Simulation summary

PBEsol predicts that the band of the antisymmetric Si-O stretch of O bonded to C and Si (mixed with the skeletal bend at Si bonded to C, two O and Si; one mode per cell) at the reacting site after the step Si-H* + Si(nPr)(OMe)3 → Si-Si(nPr)(OMe)2* + MeOH on hydrogen-terminated silicon (100)-(2×1) with one hydrogen atom at each end of every dimer (1.2 nm² cell) (remark: not checked against measurements; the product may have lower forms) has an I$_{IR}$ per cell (E ⊥ surface) of 8.7 km/mol.